Calculated properties

MgCdSn2O6 in R3, biaxial ε_∥ = -0.5%, (0001) plane
functional: GGA-PBEsol
strain normal to the (0001) plane: 0.458 %

BaSrZr2O6 in Amm2, biaxial ε_∥ = +4.5%, (001) plane
functional: GGA-PBEsol
remark: doubtful
hole mass (harmonic mean over directions): 1.270 m_e